hydroxylated α-cristobalite SiO2(101) (single silanols, 4.9 OH/nm²), band of the bend of CH bonded to two C and Hf (the 5th highest in wavenumber of 6 such; 4 modes per cell) at the reacting site before the step O-Hf(C5H5)2Cl* + H2O → O-Hf(C5H5)2(OH)* + HCl (earlier: HfCp2Cl2 binds at O-H and loses Cl as HCl), 1.6 nm² cell by rev-vdW-DF2 (remark: such values missed their lab check in r2SCAN+rVV10) → intensity-weighted centroid of the harmonic frequencies 896 1/cm